Simulation summary

* molybdenum trioxide (Pna21, orthorhombic), S_O center, Wyckoff site 4a, x = 0.2, y = 0.29, z = 0.46: HSE06 hybrid DFT (remark: further charges may be stable) transition level ε(4+/2+) measured from the VBM 2.51 eV, transition level ε(4+/2+) measured down from the CBM 0.57 eV, transition level ε(2+/0) measured from the VBM 2.60 eV, transition level ε(2+/0) measured down from the CBM 0.47 eV
* SrSc2F8 (C2/m), Hf on Sc's site: r²SCAN with HSE06 band edges (remark: further charges may be stable; Its formation energy is below zero at every Fermi level, so either the crystal takes up this defect in bulk, or a competing phase that would limit it isn't listed) transition level ε(+/0) measured from the VBM 6.49 eV, transition level ε(+/0) measured down from the CBM 1.62 eV
* NixCo1−xTa2O6 (x = 0.75) (P42/mnm, tetragonal), random substitutional alloy: r²SCAN+U E_mix 0.1 meV/atom, regular-solution interaction parameter 0.006 eV per shared site, density ρ 8.39 g/cm^3, relative excess volume V^E/V_Vegard 0.0 %
* TlH2SI (Pmma, orthorhombic): r²SCAN+rVV10 average volume per atom 28.6 Å³/atom
* barium tritelluride (110) surface (P-421m, tetragonal), terminated by a half layer of Ba, with Te beneath: r²SCAN+rVV10 direction-averaged surface stress (tensile positive) -0.1 N/m
* Ca6AgAu2 (Immm, orthorhombic), Vac_Ca⁰ center, lattice site 8l, (x, y, z) = (0, 0.19, 0.25), calcium-rich environment: r2SCAN meta-GGA unrelaxed defect formation energy 1.44 eV, variation of the total magnetic moment 0.0 μ_B
* AuSnIrS3 (Cmcm), (001) surface, ending in S over Ir and, on the other side, ending in AuSnS over S: r2SCAN meta-GGA averaged surface energy E_surf 0.52 J/m2, mean tensile surface stress averaged over in-plane directions 0.1 N/m
* CaAl2Si2-type BaCd2As2 (P-3m1), La on Ba's site: r²SCAN+rVV10 with HSE06 band edges transition level ε(+/0) measured from the VBM 0.98 eV, transition level ε(+/0) measured down from the CBM 0.01 eV
* Bi2MgO6 (P42/mnm), interstitial Bi: HSE06 hybrid DFT transition level ε(3+/2+) measured from the VBM 0.93 eV, transition level ε(3+/2+) measured down from the CBM 0.11 eV, transition level ε(2+/+) measured from the VBM 0.99 eV, transition level ε(2+/+) measured down from the CBM 0.05 eV, transition level ε(+/0) measured from the VBM 1.02 eV, transition level ε(+/0) measured down from the CBM 0.01 eV
* Cu2Al2Se3S (C2, monoclinic), N_Se center, on the 4c site with fractional coordinates (0.25, 0.73, 0.75): DD-RSH-CAM (remark: further charges may be stable) transition level ε(0/−) measured from the VBM 1.20 eV, transition level ε(0/−) measured down from the CBM 2.01 eV
* LN-type zinc metatitanate, H_i center, defect formation energy minimized over growth conditions: r²SCAN with HSE06 band edges defect formation energy of the +1 charge state for E_F at the valence band edge -1.82 eV, defect formation energy of the 0 charge state for E_F at the valence band edge 2.02 eV, defect formation energy of the -1 charge state for E_F at the valence band edge 5.98 eV
* NpO2(SeO3) (P21/m, monoclinic): r²SCAN+rVV10 exfoliation energy 25.7 meV/Å^2, per-atom exfoliation energy 71 meV/atom, ionization potential (IP) of the isolated layer 6.67 eV
* hexacelsian (barium aluminosilicate) (P-3, trigonal), (10-11) slab, AlO-terminated, with O beneath: r2SCAN meta-GGA energy of occupied surface states above the valence band maximum 1.25 eV, direction-averaged surface stress (tensile positive) 1.3 N/m
* Gd2WO6 (P212121), (120) surface, ending in 2 O over O: r2SCAN meta-GGA calculated electronic band gap of the surface 3.07 eV
* Sr3Te2Se (P-3m1), (10-12) surface, ending in Sr3Te2Se over Sr3Te2Se, from the bulk band edges: r²SCAN+rVV10 electron affinity (EA) 2.53 eV
* α-PbO2-type SnO2 (Pbcn), (010) surface, ending in 2 O over Sn: r2SCAN meta-GGA surface energy per unit area 1.64 J/m2
* CaNi2O3(O2) (Pmmn, orthorhombic), (011) slab, O-terminated, with O (out of NiO) and Ca beneath, from the bulk band edges: r2SCAN meta-GGA electron affinity (EA) 5.25 eV
* cupromolybdite (Cu3Mo2O9), (101) slab, terminated by 2 O (out of 3 O), with Cu, 2 O (out of 3 O), Mo (out of MoO), O (out of MoO), O (out of 3 O), Mo, O (out of 3 O) and O beneath: r2SCAN meta-GGA surface energy per unit area 0.36 J/m2
* Zr3AlC2 MAX phase, dilute O_C center: r2SCAN meta-GGA (remark: with a chemical potential of -1.72 eV for the replaced atom) dissolution energy from the elemental solute -5.56 eV
* Na4HgP2 (R-3m, rhombohedral), La_Hg center: r²SCAN+rVV10 with HSE06 band edges (remark: further charges may be stable) no. of unpaired electrons for defect charge +1 0.00, no. of unpaired electrons for defect charge 0 1
* V2O3 (Iba2), (110) surface, ending in V over 3 O, from the bulk band edges: HSE06 hybrid DFT electron affinity (EA) 2.86 eV
* YbHgPb (10-10) surface (P63/mmc, hexagonal), HgPb-terminated, with 2 Yb beneath: r2SCAN meta-GGA outward shift δz of outer Hg atoms with respect to mid-slab 0.18 Å, outward shift δz of outer Pb atoms with respect to mid-slab 0.10 Å
* Te2SO7 (110) surface (Pmn21, orthorhombic), O-terminated, with 2 O beneath, from the bulk band edges: r²SCAN+rVV10 E_vac − E_VBM 7.98 eV
* MnFe2AuN (101) surface (P4/mmm, tetragonal), terminated by a half layer of MnFe, with FeAuN beneath: r2SCAN meta-GGA magnetic moment within the atomic spheres of the uppermost Mn atoms 3.64 μ_B, magnetic moment within the atomic spheres of the uppermost Fe atoms 2.88 μ_B